Calculated properties

| crystal | system | functional | remark | total electron-impact ionization cross section at 70 eV [Å²] | total electron-impact ionization cross section at 100 eV [Å²] | total electron-impact ionization cross section at 200 eV [Å²] | total electron-impact ionization cross section at 500 eV [Å²] | total electron-impact ionization cross section at 1000 eV [Å²] |
|---|---|---|---|---|---|---|---|---|
| gaseous Y(OH)(OiPr)2 | name: hydroxodiisopropoxoyttrium | binary-encounter-Bethe (BEB) theory on G0W0 levels//ωB97X-D3(BJ) | not checked against measurements | 28.4 | 27.9 | 22.5 | 13.4 | 8.15 |
| gaseous TiEt4 | name: tetraethyltitanium | binary-encounter-Bethe (BEB) theory on G0W0 levels//ωB97X-D3(BJ) | not checked against measurements | 30.1 | 29.0 | 22.7 | 13.2 | 7.94 |
| gaseous SnEt4 | name: tetraethyltin | binary-encounter-Bethe (BEB) theory on G0W0 levels//ωB97X-D3(BJ) | not checked against measurements | 29.4 | 28.1 | 21.7 | 12.4 | 7.44 |